{"compound": "the reaction Hf(NH3)I3* → Hf(NH2)(HI)I2* on Hf/N-terminated HfN(100)", "method": "r²SCAN+rVV10//rev-vdW-DF2", "remark": "the same calculation in rev-vdW-DF2 missed its lab check; the program warned about an electronic state", "activation barrier relative to the adsorbed reactant [eV]": 1.66}
{"compound": "clean Ru(0001)", "system": "C atom (bonded to 3 H and C; one of 3 alike) of intact adsorbed GaEt3, coverage 0.99 per nm²", "method": "r²SCAN on r²SCAN+rVV10 geometries", "remark": "at best metastable, as a reacted form is lower", "Bader charge on C in the ground state [e]": 0.00, "Q_Bader of C (final state, incl. core-hole charge) [e]": -1.10, "Bader electron gain ΔN of the adsorbate in response to core ionization (overestimates the transferred charge)": 0.51}
{"compound": "gas-phase ion-pair formation e⁻ + IrCp(CO)(PH3) → IrCp(PH3)⁻ + CO⁺ + e⁻", "method": "ωB97M-V//ωB97X-D3(BJ)", "remark": "not checked against measurements", "reaction threshold energy from thermochemistry at 0 K [eV]": 16.23}
{"compound": "SiMe3Cl adsorbed on amorphous SiO2 with 2.1 OSiMe3 and 2.1 OH per nm²", "system": "coverage 0.69 per nm², intact", "method": "ωB97M-V//r²SCAN+rVV10", "remark": "not checked against measurements; one small patch, and a learned potential made the glass", "Ead (negative values indicate attraction to the surface) [eV]": -0.61}
{"compound": "clean Cu(111)", "system": "methanesulfonic acid adsorbed, 0.88 nm² cell", "method": "r²SCAN+rVV10", "molecular adsorption energy, E(surface + molecule) − E(surface) − E(molecule) [eV]": -0.71}
{"compound": "ZrPtGe", "space_group": "Pnma", "system": "r2SCAN structure, axes b < a < c", "method": "PBEsol + Boltzmann transport with a constant relaxation time", "remark": "the same calculation in r2SCAN missed its lab check on Hall coefficients for a constant mean free path; its Fermi surface is small, so slight doping could change this greatly", "ordinary low-field Hall coefficient RH for B ∥ a at 295 K (negative for electrons) [×10⁻¹⁰ m³/C]": -166, "ordinary Hall coefficient R0 at 295 K in a weak field parallel to b (negative for electron-like carriers) [×10⁻¹⁰ m³/C]": 36.4, "ordinary Hall resistivity per unit field ρH/B at 295 K for weak B along c (negative for electron-like conduction) [×10⁻¹⁰ m³/C]": 80.6, "direction-averaged ordinary low-field Hall coefficient RH at 295 K (negative for electrons) [×10⁻¹⁰ m³/C]": -16.5}
{"compound": "the reaction SiHCl2* → SiHCl* + Cl* on Si-terminated tetragonal WSi2(112)", "method": "harmonic transition-state theory on r²SCAN+rVV10//rev-vdW-DF2", "remark": "the same calculation in rev-vdW-DF2 missed its lab check on barriers; the surface itself rearranges", "decadic logarithm of the forward rate coefficient in s⁻¹ at 200 °C": 5.8, "decadic logarithm of the forward rate coefficient in s⁻¹ at 300 °C": 7.0, "decadic logarithm of the forward rate coefficient in s⁻¹ at 400 °C": 7.7, "log10(k_rev/s⁻¹) at 300 °C, per site at unit coverages": 2.5}
{"compound": "periclase (magnesia)", "system": "Zr substituting for Mg (ZrMg), charge +2", "method": "r²SCAN", "off-centre shift of zirconium relative to the lattice site [Å]": 0.00}
{"compound": "Σ57 (227)[1-10] symmetric tilt grain boundary in CsCl-type IrAl", "method": "GGA-PBEsol", "remark": "not checked against measurements", "work of separation of the interface [J m-2]": 3.99}
{"compound": "(2×1) phase of H-covered Si(001)", "system": "reaction SiH4(g) + H* → SiH3* + H2(g) (exchange with a surface group; the two bonds swap partners) at a surface Ge atom next to Si, 2.36 nm² cell", "method": "rev-vdW-DF2//r²SCAN+rVV10", "remark": "not checked against measurements", "adsorption energy before reaction (negative if bound) [eV]": -0.19, "energy change on going from the separated reactants to the separated products [eV]": -0.33, "reaction energy to the adsorbed product state, referenced to the separated reactants, before desorption [eV]": -0.37, "E_des (product) [eV]": 0.04}
{"compound": "SiI2CH3 adsorbed on Si-terminated ZrSi2(021) (axes c < a < b)", "method": "RPBE//rev-vdW-DF2", "remark": "the same calculation in rev-vdW-DF2 missed its lab check", "E_f (vs. CH₄(g), SiH₄(g), HI(g), H₂(g)) [eV]": -1.21}
{"compound": "the gas-phase reaction GeH2(NMe2)2 → GeH2(NMe2) + NMe2", "method": "a collision-limit estimate on ωB97M(2)//PBE0-D3(BJ)", "remark": "not checked against measurements", "log10 of the upper-bound first-order rate constant (s⁻¹) in the high-pressure limit at 200 °C": -13.2, "log10 of the upper-bound first-order rate constant (s⁻¹) in the high-pressure limit at 300 °C": -7.3, "log10 of the upper-bound first-order rate constant (s⁻¹) in the high-pressure limit at 400 °C": -3.3}
{"compound": "otherwise clean GaN(11-20)", "system": "reaction H* + H* → H2(g) (recombinative desorption) at two bonded surface atoms (Ga-H and N-H), 1.14 nm² cell", "method": "HSE06-D3(BJ)//r²SCAN+rVV10", "remark": "r2SCAN+rVV10 missed its lab check on barriers", "activation energy Ea [eV]": 2.14, "barrier for the back reaction of the adsorbed products [eV]": 1.02}
{"compound": "am-Al₂O₃ with a surface OH concentration of 7.2 per nm²", "system": "C atom (bonded to H and 2 C; C-C 1.41 Å; one of 3 alike) of intact adsorbed MgCp2, coverage 0.90 per nm²", "method": "r²SCAN ΔSCF on r²SCAN+rVV10 geometries", "remark": "not checked against measurements; one small patch, and a learned potential made the glass; the surface is metastable, as it has a lower form; partly dissociated, with a bond stretched by over 18%; a bond of the surface opens", "shift in carbon 1s binding energy from that of carbon bonded to H, 2 C and Mg in gaseous bis(cyclopentadienyl)magnesium [eV]": -2.12, "initial-state part of the C 1s shift (relative to C bonded to H, 2 C and Mg in gaseous MgCp2) [eV]": -1.17, "final-state (screening) part of the C 1s shift (relative to C bonded to H, 2 C and Mg in gaseous MgCp2) [eV]": -0.95}
{"compound": "tetragonal BTO", "system": "Sn substituting for Ba (SnBa)", "method": "DD-RSH-CAM", "remark": "the perfect host is probably unstable at 0 K; a further charge may be stable", "most positive stable charge [e]": 2, "lower end of the stable charge-state range [e]": 0.00}
{"compound": "tetragonal (P42/nmc) phase of Hf₀.₅Zr₀.₅O₂ doped with Ca on 3.12% of cation sites, with 1.56% of the O sites vacant for charge compensation", "system": "clamped to the polar phase's (001) plane at 0% biaxial strain, in its own lowest orientation, one quasi-random Zr16Hf15CaO63 cell", "method": "HSE06 on r²SCAN+rVV10 geometries", "remark": "not checked against measurements", "calculated energy band gap (counting any defect levels) [eV]": 5.57}
{"compound": "amorphous phase of Si₂N₂O", "system": "one H2 molecule", "method": "transition-state theory on r²SCAN on r²SCAN+rVV10 geometries", "remark": "not checked against measurements; a learned potential made the glass; uncertain by an order of magnitude or more; a real film may be far more permeable", "5-cell median of log₁₀ permeability at 25 °C in the dilute limit, with permeability in mol·m/(m²·s·Pa)": -37.3, "5-cell median of log₁₀ permeability at 200 °C in the dilute limit, with permeability in mol·m/(m²·s·Pa)": -28.5, "5-cell median of log₁₀ permeability at 400 °C in the dilute limit, with permeability in mol·m/(m²·s·Pa)": -24.0, "5-cell median of log₁₀ permeability at 900 °C in the dilute limit, with permeability in mol·m/(m²·s·Pa)": -19.5}
{"compound": "SnO2 (P42/mnm) with H on 1.56% of the O sites (8.6×10²⁰ cm⁻³)", "system": "periodic array of neutral dopants, at the undoped r2SCAN lattice, no spin-orbit coupling", "method": "HSE06 on r²SCAN geometries", "remark": "not checked against measurements", "Fermi level relative to the conduction band minimum in the rigid-band model of the undoped host with the same number of electrons [eV]": 1.130, "DOS at the Fermi level in the rigid-band approximation (undoped host, same electron density) [per eV per cm³]": 1.4e+21}
{"compound": "amorphous phase of HfAl₂O₅", "system": "reaction Al-O + H2O → Al-OH + H-O of one molecule with one Al-O bond, at one 1.77 Å bond picked as typical, with the attacked Al bonded to 4 O, and the leaving O to 2 Al and 1 Hf at angles of 113° and 142° to the bond", "method": "rev-vdW-DF2 on r²SCAN+rVV10 geometries", "remark": "the same calculation in r2SCAN+rVV10 missed its lab check on reaction energies; a learned potential made the glass; other bonds change too; the search is unsure in glasses with a metal; the attacked bond doesn't fully break", "energy of reaction from the separated gas molecule and glass, negative when energetically favored [eV]": 0.50}
{"compound": "gaseous La(OMe)3", "system": "name: trimethoxolanthanum", "method": "B2GP-PLYP-D3(BJ)//ωB97X-D3(BJ)", "remark": "not checked against measurements", "first vertical ionization energy [eV]": 9.31, "IP_ad [eV]": 8.32, "vertical EA [eV]": 0.32, "adiabatic EA [eV]": 0.41, "anion vertical detachment energy [eV]": 0.55}
{"compound": "solid phase of HgBr₂", "system": "molecular crystal, space group Cmc21, 2 formula units per primitive cell", "method": "PBE0-D4//rev-vdW-DF2", "remark": "the same calculation in rev-vdW-DF2 missed its lab check on differences between like compounds; melting and decomposition are ignored", "log₁₀[p_vap(25 °C)/Pa]": -1.8, "log₁₀[p_vap(75 °C)/Pa]": 0.3, "log₁₀[p_vap(125 °C)/Pa]": 1.9, "log₁₀[p_vap(175 °C)/Pa]": 3.1, "solid–vapour equilibrium temperature at 1 Torr [K]": 407}
{"compound": "GaP", "space_group": "F-43m", "system": "30° Shockley partial, Burgers vector 1/6⟨112⟩, line along ⟨110⟩, glide plane (111), core structure: glide set, with its core atoms paired along the line, dipole array with cores 19 Å apart", "method": "r²SCAN", "remark": "not checked against measurements", "minimum Ga-P bond length at the Ga core [Å]": 2.32, "maximum Ga–P bond length at the Ga core [Å]": 2.46, "d_Ga-Ga (Ga core) [Å]": 2.48}
{"compound": "amorphous In-Ga-Zn oxide (In:Ga:Zn = 3:1:1)", "system": "O atom (bonded to 4 In; 3.22 Å from the defect) at an O vacancy (charge 0; the missing O was bonded to 1 In and 3 Zn; nearest metals In at 1.2 Å, Zn at 2.0 Å, Zn at 2.4 Å, Zn at 2.8 Å and Zn at 3.3 Å)", "method": "r²SCAN", "remark": "such values missed their lab check; a learned potential made the glass", "NQCC C_Q for ¹⁷O [MHz]": -1.67, "EFG asymmetry parameter η": 0.68}
{"compound": "reaction Ir(C2H4)2(acac)(g) + 5/2 H2(g) → Ir(s) + 2 C2H4(g) + 2 CO(g) + 3 CH4(g)", "system": "acac: acetylacetonate", "method": "ωB97M(2) with measured sublimation enthalpies", "remark": "the same calculation in ωB97M-V missed its lab check", "ΔrH(298 K) [eV]": -0.49}
{"compound": "polar orthorhombic (Pca21) Hf0.5Zr0.5O2 with Al on 6.25% of the cation sites and compensating vacancies on 1.56% of the O sites", "system": "(001) film at -2% biaxial strain, one quasi-random Hf15Zr15Al2O63 cell", "method": "r²SCAN+rVV10", "remark": "not checked against measurements", "lattice parameter a [Å]": 5.135, "lattice parameter b [Å]": 4.919, "unit-cell parameter c [Å]": 5.114}
{"compound": "Si₃Ge (space group P-4m2) in which Sb replaces 3.12% of the Ge atoms (3.8×10²⁰ cm⁻³)", "system": "ordered alloy, periodic array of neutral dopants, at the undoped r2SCAN lattice, no spin-orbit coupling", "method": "HSE06 on r²SCAN geometries", "remark": "not checked against measurements", "Fermi level relative to the conduction band minimum in the rigid-band model of the undoped host with the same number of electrons [eV]": 0.297, "DOS at the Fermi level in the rigid-band approximation (undoped host, same electron density) [per eV per cm³]": 3e+21}
{"compound": "gaseous V(OH)", "system": "name: hydroxovanadium", "method": "B2GP-PLYP-D3(BJ)//ωB97X-D3(BJ)", "remark": "the triplet is spin-contaminated, so the true gap may differ much", "electronic energy of the S = 1 state relative to the S = 2 state [eV]": 0.49}
{"compound": "CH₃C(N)N* → CH₃CN* + N* on Co(0001)", "method": "harmonic transition-state theory on RPBE//rev-vdW-DF2", "remark": "the program warned about an electronic state", "decadic logarithm of the forward rate coefficient in s⁻¹ at 200 °C": 4.9, "decadic logarithm of the forward rate coefficient in s⁻¹ at 300 °C": 6.4, "decadic logarithm of the forward rate coefficient in s⁻¹ at 400 °C": 7.5, "log10(k_rev/s⁻¹) at 300 °C, per site at unit coverages": 3.7}
{"compound": "the reaction SiH3CH2CHCH2* → CH2CHCH2* + SiH3* on Co/Si-terminated CoSi(100)", "method": "harmonic transition-state theory on RPBE//rev-vdW-DF2", "remark": "it probably has a faster way to split", "decadic logarithm of the forward rate coefficient in s⁻¹ at 200 °C": 2.9, "decadic logarithm of the forward rate coefficient in s⁻¹ at 300 °C": 4.8, "decadic logarithm of the forward rate coefficient in s⁻¹ at 400 °C": 6.1, "log10(k_rev/s⁻¹) at 300 °C, per site at unit coverages": 4.1, "log10 γ at 300 °C, γ = reaction probability per gas-surface collision": -5.3}
{"compound": "interstitial H near the interface of SiO2 on Si(110)", "system": "7.5 Å into the Si from interface 2, bonded to 2 Si at charge +1, bonded to 1 Si at charge -1", "method": "HISS", "remark": "one site in one model; the same calculation in HSE06 missed its lab check", "ε(+1/-1) − E_VBM, Si [eV]": 1.06}
{"compound": "ligand-exchange pathway from TaF₅ + AlI₃ to TaF₄I + AlFI₂ in the gas phase", "method": "ωB97X-D3(BJ)", "distance between the newly bonded Ta and I atoms in the first product [Å]": 2.60, "Ta-I Mayer BO (bond formed, product 1)": 1.23, "charge on Ta in the first product from Hirshfeld population analysis [e]": 0.86, "d(Al–F) of the new bond in the second product [Å]": 1.64, "BO_Mayer(Al–F) of the new bond in product 2": 1.14, "Hirshfeld (stockholder) charge on the second product's Al atom [e]": 0.50}
{"compound": "HfBr⁺ formation from gas-phase HfOBr (e⁻ + HfOBr → HfBr⁺ + O + 2e⁻)", "method": "PBE0-D3(BJ)//ωB97X-D3(BJ)", "remark": "not checked against measurements", "reaction threshold energy from thermochemistry at 0 K [eV]": 14.43}